First-principles data

Calculations on neutral V$_{S}$ (site 3 of 3) in a sheet of ordered Sn$_{0.75}$Si$_{0.25}$S$_{2}$ (calculated in a cell of 24 atoms) with DFT (LDA) (remark: doubtful) yield an ionization energy of 5.97 eV. Calculations on Al$_{4}$GeO$_{8}$ (space group C2/m) with DFT-r2SCAN yield a lattice constant a of 11.71 Å, a lattice constant b of 2.913 Å and a lattice constant c of 9.145 Å. With DFT-PBE, we obtain for FeSi-type RuSi (space group P213) a volume of 13.3 Å³/atom. With DFT-PBEsol, we obtain for a sheet of WMo2S4TeSe (remark: doubtful) an electron affinity of 3.62 eV.